We ran PBEsol on Nb substituting for Te in PdTe2O5 (C2/c) (1 in 8) (remark: doubtful: it relaxed to a cell whose proportions differ from the given one's by over 8%) and found that its substitution energy E_sub is -4.32 eV.
When substitutional yttrium on the strontium site (YSr) in SrCaHgP2 (Cmc2_1, orthorhombic) (1 in 6) is calculated with r2SCAN, the substitution energy E_sub is 0.76 eV.
We ran HSE06 on substitutional strontium on the barium site (SrBa) (next to 3 O) in Ba6IrO2 (C2/m, monoclinic) (1 in 18) and found that its substitution energy E_sub is 0.07 eV.
When substitutional scandium on the tantalum site (ScTa) in TaS2 (R-3m, rhombohedral) (1 in 8) is calculated with r2SCAN-L (remark: doubtful: it includes the strain energy of another functional's geometry), the substitution energy E_sub is -1.93 eV.
We ran MACE-MPA-0 (machine-learned potential) on substitutional hafnium on the tantalum site (HfTa) (next to 12 Co, 1 Ta and 3 W) in Ta3WCo8 (P3m1, trigonal) (1 in 9) and found that its substitution energy E_sub is -0.18 eV.
When substitutional chlorine on the tellurium site (ClTe) in ordered YTe0.5Se0.5 (P4mm, tetragonal) (1 in 8) is calculated with PBEsol, the substitution energy E_sub is -0.05 eV.
When Ta substituting for Ti in TiAuAl (F-43m) (1 in 8) is calculated with optB88-vdW (remark: doubtful: it includes the strain energy of another functional's geometry), the substitution energy E_sub is 1.59 eV.
When substitutional gallium on the aluminum site (GaAl) (site 3 of 3) in FeCo6Al5 (C2/m, monoclinic) (1 in 15) is calculated with HSE06 (remark: doubtful: it includes the strain energy of another functional's geometry), the substitution energy E_sub is 0.54 eV.
When substitutional lanthanum on the barium site (LaBa) in BaPdAlSi2 (I-4m2, tetragonal) (1 in 5) is calculated with LAK (remark: doubtful: it includes the strain energy of another functional's geometry), the substitution energy E_sub is -1.38 eV.
We ran PBEsol on Nb substituting for Th in K2BaThS4 (P2/m) (1 in 4) and found that its substitution energy E_sub is 4.18 eV.
We ran PBEsol on Pd substituting for Co (next to 4 Co, 2 Ir and 6 Ni) in IrCo6Ni5 (Cmmm) (1 in 18) and found that its substitution energy E_sub is 0.29 eV.
When substitutional hafnium on the yttrium site (HfY) in YPdZn (P31m, trigonal) (1 in 9) is calculated with PBEsol, the substitution energy E_sub is 0.72 eV.
We ran r2SCAN+SOC on substitutional chlorine on the sulfur site (ClS) (site 1 of 3) in Ti4PdS8 (C2/m, monoclinic) (1 in 16) (remark: doubtful: it includes the strain energy of another functional's geometry) and found that its substitution energy E_sub is -0.41 eV.
When substitutional magnesium on the silicon site (MgSi) in α-Pt2Si (1 in 8) is calculated with WC (remark: doubtful: it includes the strain energy of another functional's geometry), the substitution energy E_sub is 0.87 eV.
When Cd substituting for Zn in Cu2ZnSiS4 (Pmn21) (1 in 4) is calculated with r2SCAN, the substitution energy E_sub is 0.37 eV.
We ran PBEsol on substitutional titanium on the zirconium site (TiZr) in ordered Hf0.5Zr0.5Sb0.5As0.5 (P6_3mc, hexagonal) (1 in 8) and found that its substitution energy E_sub is 0.64 eV.